Calculated properties

Crystal & Symmetry & Case & Functional & Remark & Result \\
\hline
RuNbO$_4$ & Cmmm & - & PBEsol & - & density of states within about 0.2 eV of the Fermi level 0.600 states/eV per atom; spin polarisation near the Fermi level -42.34 %; largest spin moment on one atom 0.575 μB \\
Pt6Ge2Si & P-6 & -2.4% biaxial strain in the (11-20) plane & LDA & - & density of states within about 0.2 eV of the Fermi level 0.196 states/eV per atom \\
VMoSi & P$\bar{6}$2m & external pressure of 3 GPa & optB88-vdW & - & density of states within about 0.2 eV of the Fermi level 0.504 states/eV per atom \\
CaVSi & P4/nmm & on the lattice of CaMnSi & PBEsol & - & density of states within about 0.2 eV of the Fermi level 0.713 states/eV per atom \\
LaRhGe3 & I4mm & - & r²SCAN & - & density of states within about 0.2 eV of the Fermi level 0.312 states/eV per atom \\
RbI$_3$ & I4/mmm & - & AM05 & doubtful & density of states within about 0.2 eV of the Fermi level 0.737 states/eV per atom \\
Cu2ZnSiO4 & P-3m1 & - & RPBE & doubtful: the run may have ended in a false, metastable or unconverged electronic or spin state & density of states within about 0.2 eV of the Fermi level 0.386 states/eV per atom; largest spin moment on one atom 0.000 μB \\
LaCu$_2$ & P6/mmm & - & PBE+D3 & - & density of states within about 0.2 eV of the Fermi level 0.582 states/eV per atom; mean Fermi velocity 5.596 10⁵ m/s \\
C16 Zr$_2$Fe & - & under uniaxial strain of +0.5% in the [100] direction & LDA & - & density of states within about 0.2 eV of the Fermi level 1.011 states/eV per atom \\
HfSc$_3$N$_4$ & Pm$\bar{3}$m & +3% [001] uniaxial strain, lateral dimensions fixed & revPBE & - & density of states within about 0.2 eV of the Fermi level 0.154 states/eV per atom; energy relative to the unstrained cell 11.61 meV/atom; uniaxial stress, positive in tension 10.35 GPa \\
SrTaP$_2$Cl & Ima2 & +3.6% (001) biaxial strain, out-of-plane dimension fixed & PBEsol & doubtful & density of states within about 0.2 eV of the Fermi level 0.158 states/eV per atom \\
ZnAl2Te4 & - & sheet & RPBE & - & density of states within about 0.2 eV of the Fermi level 0.196 states/eV per atom \\
LaNiGa$_2$ & Cmmm & external pressure of 9 GPa & rSCAN & - & density of states within about 0.2 eV of the Fermi level 0.642 states/eV per atom \\
fluorite-type NiSi$_2$ & - & - & PW91 & - & density of states within about 0.2 eV of the Fermi level 0.302 states/eV per atom; mean Fermi velocity 6.915 10⁵ m/s \\
ordered NiSi$_{0.25}$Ge$_{0.75}$ & Pm & under uniaxial strain of +1% in the [010] direction & PBEsol & - & density of states within about 0.2 eV of the Fermi level 0.271 states/eV per atom; energy relative to the unstrained cell 0.563 meV/atom; uniaxial stress, positive in tension 1.131 GPa \\
Nb$_2$Te$_5$ & Cmmm & - & PBEsol & - & density of states within about 0.2 eV of the Fermi level 0.717 states/eV per atom \\
Si3CGe2 & Imm2 & +2% uniaxial strain along [010] & GFN1-xTB (tight binding) & - & density of states within about 0.2 eV of the Fermi level 0.054 states/eV per atom; energy relative to the unstrained cell 3.288 meV/atom; uniaxial stress, positive in tension 2.856 GPa \\
NiCu$_2$ & I4/mmm & fixed PtCu$_2$ cell & r²SCAN & doubtful & density of states within about 0.2 eV of the Fermi level 0.599 states/eV per atom \\
CaAgO$_2$ & Cmme & under uniaxial strain of +1.2% in the [001] direction & PBEsol & - & density of states within about 0.2 eV of the Fermi level 0.183 states/eV per atom; energy relative to the unstrained cell 0.531 meV/atom; uniaxial stress, positive in tension 1.326 GPa \\
IrNi$_3$GeSi$_3$ & Pm & - & LDA & - & density of states within about 0.2 eV of the Fermi level 0.272 states/eV per atom \\
Mo2ReS5Se & - & 2D sheet, +1.6% biaxial strain in its plane & PBEsol & doubtful & density of states within about 0.2 eV of the Fermi level 0.322 states/eV per atom \\
LiTiO2 & P4/mmm & - & vdW-DF & - & density of states within about 0.2 eV of the Fermi level 0.320 states/eV per atom; mean Fermi velocity 4.875 10⁵ m/s; shear modulus (Hill average) 112.7 GPa; Young's modulus (Hill average) 277.9 GPa; elastic constant C11 251.0 GPa; elastic constant C12 142.5 GPa \\
Ba2NdIn & Fm-3m & - & PBE & - & density of states within about 0.2 eV of the Fermi level 5.077 states/eV per atom; mean Fermi velocity 0.673 10⁵ m/s; spin polarisation near the Fermi level 82.59 %; largest spin moment on one atom 3.477 μB \\
HfNbO4 & P-4m2 & -3.6% uniaxial strain along [110] & RPBE & - & density of states within about 0.2 eV of the Fermi level 0.651 states/eV per atom \\